{"compound": "In2O3", "space_group": "P63/mmc", "system": "at 2 GPa", "measured": "In2O3 (cubic bixbyite, Ia-3) at ambient pressure: optical gap = 3.75 eV", "method": "GGA-PBEsol", "calculated minimum direct band gap [eV]": 1.102}
{"compound": "WSiO4", "space_group": "I4_1md, tetragonal", "system": "on the lattice of RuWO4", "method": "r²SCAN", "average DOS within approximately ±0.4 eV of the Fermi level [states/eV per atom]": 0.595}